First-principles data

molecular O2 at an interstitial site in a-Ga-Zn-O (Ga:Zn atomic ratio 1:2) / r²SCAN (remark: a learned potential made the glass; not checked against measurements, and a related check on crystals missed) / standard deviation over sites beside voids of the effective correlation energy U: 0.24 eV